DFT results

crystal & symmetry & system & measured & theory & remark & result \\
\hline
Mg2Pt3Al & Cmmm & - & - & GGA-PBEsol & - & elastic Debye temperature 340.5 K \\
CsRb4CuSb2 & R-3m & - & - & r²SCAN & doubtful & hole mass (harmonic mean over directions) 1.025 m_e \\
PtPdFe$_{4}$B$_{4}$ & P4/m, #83 & - & - & r²SCAN & - & bulk modulus 214 GPa \\
Ba$_{2}$SbH & P4/nmm, #129 & - & - & GGA-PBEsol & - & calculated band gap 0.5 eV \\
AlPdPtMg & F-43m, #216 & (110)-oriented surface, thickness t = 17.4 Å & - & GGA-PBEsol & - & density of states within about 0.2 eV of the Fermi level 0.401 states/eV per atom \\
zeta′-SnAu$_{5}$ & - & Sn-site Fe, 1 of 4 replaced & - & DFT-LDA & doubtful & density of states within about 0.4 eV of the Fermi level 0.431 states/eV per atom; net spin moment of the cell 3.387 μB \\
Al$_{4}$Ti$_{2}$Hf & I4/mmm, #139 & (101)-oriented surface, thickness t = 12.4 Å & - & r²SCAN & - & calculated band gap 0.0 eV \\
AlBiTe$_{3}$ & P2$_{1}$/m, #11 & (010)-oriented surface, thickness t = 12.4 Å & - & HSE & - & ionization potential 5.5 eV \\
Mg2CdZnS4 & P3m1 & neutral Zn vacancy (site 2 of 2), 48-atom cell, from the pure elements & - & PET-OMat-S (machine-learned potential) & - & formation energy 3.8 eV \\
SnSeO$_{5}$ & C2/c, #15 & - & - & r2SCAN0 & - & calculated band gap 4.8 eV \\
AgPd$_{5}$Ca$_{6}$ & Cmmm, #65 & neutral Ca vacancy defect (next to 2 Ag, 6 Ca and 6 Pd), 36-atom simulation cell & - & optB88-vdW & - & density of states within about 0.4 eV of the Fermi level 0.378 states/eV per atom \\
LaYCu2O2Te2 & P4mm & Br substituting for Te (site 1 of 2), 1 in 8 & - & r²SCAN & - & mean distance from the doped site to its 4 nearest neighbours 3.323 Å; change in volume per atom 3.048 % \\
strontium tungstate & P2/c, #13 & - & SrWO4 (tetragonal, I41/a): density = 6.372 g/cm³ (X-ray) & GGA-PBEsol & - & lattice constant a 5.369 Å; lattice constant b 5.782 Å; lattice constant c 5.332 Å; density 6.754 g/cm³; mean distance to the nearest neighbour 1.932 Å; β of the conventional cell 94.85 ° \\
NbTa$_{2}$Hf$_{3}$N$_{6}$ & P3m1, #156 & - & - & r²SCAN & - & lattice constant a 3.037 Å; lattice constant c 16.62 Å \\
M'-YTaO4 & P2/c & Mn substituting for Ta, 1 in 4 & - & GGA-PBEsol & - & net spin moment of the cell 2 μB; largest spin moment on one atom 1.612 μB \\
CaAsSe3 & P1 & C substituting for As (site 1 of 2), 1 in 6 & - & r²SCAN & doubtful: it includes the strain energy of another functional's geometry & substitution energy 3.1 eV \\